{"compound": "O4 Sb1 Tl1", "space_group": "Cmmm, no. 65", "system": "(010) face, thickness t = 10.8 Å", "method": "AM05", "conduction band minimum below the vacuum level [eV]": 6.89}
{"compound": "As2 K1", "space_group": "C2/m, no. 12", "system": "(110) face, thickness t = 13.7 Å", "method": "vdW-DF-cx", "conduction band minimum below the vacuum level [eV]": 2.98}
{"compound": "Bi1 Cu1 Sr1", "space_group": "P63/mmc, no. 194", "system": "(11-20) face, thickness t = 9.2 Å", "method": "GGA-PBEsol", "conduction band minimum below the vacuum level [eV]": 3.26}
{"compound": "Cs1 F1 I1", "space_group": "I4/mmm, no. 139", "system": "(110) face, thickness t = 12.3 Å", "method": "PBEsol+D3", "conduction band minimum below the vacuum level [eV]": 3.07}
{"compound": "Cl6 Cs1 In1 Zn1", "space_group": "P312, no. 149", "system": "(11-20) face, thickness t = 12.9 Å", "method": "GGA-PBEsol", "conduction band minimum below the vacuum level [eV]": 3.82}
{"compound": "S2 Si1", "space_group": "Pna21, no. 33", "system": "(010) face, thickness t = 11.6 Å", "method": "HSE", "conduction band minimum below the vacuum level [eV]": 3.71}
{"compound": "Fr1 In1 O2", "space_group": "I-42d, no. 122", "system": "(110) face, thickness t = 11.2 Å", "method": "r²SCAN", "conduction band minimum below the vacuum level [eV]": 2.83}
{"compound": "Al2 Ca1 Te4", "space_group": "P4/nbm, no. 125", "system": "(100) face, thickness t = 8.0 Å", "method": "GGA-PBEsol", "conduction band minimum below the vacuum level [eV]": 3.75}
{"compound": "Pb3 Se2 Sn1 Te2", "space_group": "Cm, no. 8", "system": "(010) face, thickness t = 6.6 Å", "method": "GGA-PBEsol", "conduction band minimum below the vacuum level [eV]": 4.07}
{"compound": "MgZrN2", "space_group": "Pnma", "system": "(100) surface, 9.6 Å film", "method": "optB86b-vdW", "conduction band minimum below the vacuum level [eV]": 2.65}
{"compound": "Pb7 S2 Se2 Te3", "space_group": "P-1, no. 2", "system": "(110) face, thickness t = 8.5 Å", "method": "HSE", "conduction band minimum below the vacuum level [eV]": 3.62}
{"compound": "Al1 La1 Lu2 O6", "space_group": "Pmn21, no. 31", "system": "(110) face, thickness t = 9.3 Å", "method": "r²SCAN", "conduction band minimum below the vacuum level [eV]": 1.45}
{"compound": "Sr2ScSbO6", "system": "(010) film, about 11 Å thick, with S for the outermost O", "method": "HISS+SOC", "conduction band minimum below the vacuum level [eV]": 4.88}
{"compound": "In1 O3 Y1", "space_group": "Pnma, no. 62", "system": "(100) face, thickness t = 8.7 Å", "method": "HSE", "conduction band minimum below the vacuum level [eV]": 3.41}
{"compound": "BeCu2Br4", "space_group": "I-42m", "system": "(100) surface, 8.4 Å film", "method": "r²SCAN+SOC", "conduction band minimum below the vacuum level [eV]": 3.08}
{"compound": "Br2 F1 Y1", "space_group": "Immm, no. 71", "system": "2D form, 3 monolayers", "method": "HSEsol", "conduction band minimum below the vacuum level [eV]": 3.45}